DFT results

InAl<sub>3</sub>NAs<sub>3</sub> (space group No. 156) by MS-B86bl => formation energy -0.20 eV/atom
MgZn<sub>2</sub>S<sub>3</sub> (space group No. 20) by SevenNet-0+D3(BJ) (machine-learned potential) => formation energy -1.07 eV/atom
antimony selenobromide (SbSeBr) (space group No. 156), P3m1 ordering, 12% unlike pairs by rSCAN (remark: doubtful: it includes the strain energy of another functional's geometry) => formation energy -0.34 eV/atom
Ba<sub>6</sub>InBiSb (space group No. 174) by HSE06 (remark: doubtful: it includes the strain energy of another functional's geometry) => formation energy -0.77 eV/atom
Ta<sub>4</sub>AuHgC<sub>2</sub> (space group No. 187) by PET-OMAD-S (machine-learned potential) => formation energy -0.49 eV/atom
AlS<sub>2</sub> (space group No. 2) by BEEF-vdW => formation energy -0.87 eV/atom
ordered AlP<sub>0.25</sub>As<sub>0.75</sub> (space group No. 38) by MACE-MPA-0 (machine-learned potential) => formation energy -0.52 eV/atom
Ga<sub>7</sub>As<sub>6</sub>Sb (space group No. 160) by HSE06 (remark: doubtful: it includes the strain energy of another functional's geometry) => formation energy -0.42 eV/atom
MoCo5PtAl (space group Amm2) by PBEsol => formation energy -0.17 eV/atom
LuRu<sub>2</sub>GeSi (space group No. 107) by vdW-DF-cx (remark: doubtful: it includes the strain energy of another functional's geometry) => formation energy -0.68 eV/atom
Ni7AlGe2 (space group I4/mmm) by BEEF-vdW => formation energy -0.26 eV/atom
Mg<sub>2</sub>PbZn<sub>2</sub>Te<sub>5</sub> (space group No. 119) by PET-MAD-S 1.6 (machine-learned potential) => formation energy -0.69 eV/atom
NbCuTe2 (space group P21/m) by PBEsol => formation energy -0.35 eV/atom
SnGaH<sub>5</sub> (space group No. 71) by optB88-vdW (remark: doubtful: it includes the strain energy of another functional's geometry) => formation energy 0.26 eV/atom
TaMoNiGa<sub>5</sub> (space group No. 25) by LDA (remark: doubtful: it includes the strain energy of another functional's geometry) => formation energy -0.24 eV/atom
WMo<sub>4</sub>Ge<sub>3</sub> (space group No. 140) by r2SCAN => formation energy -0.05 eV/atom